When one Ne atom in amorphous phase of Al2SiO5 (at one cell's bottleneck, in a ring of 4 Al, 2 Si and 6 O atoms, centred 1.43 Å from the nearest atom of the undisturbed glass, closest contact Ne to O 2.23 Å) is calculated with rev-vdW-DF2 on r2SCAN+rVV10 geometries (remark: not checked against measurements; a learned potential made the glass), the barrier to permeation (highest point of the easiest path through the glass, relative to the free gas) is 2.12 eV.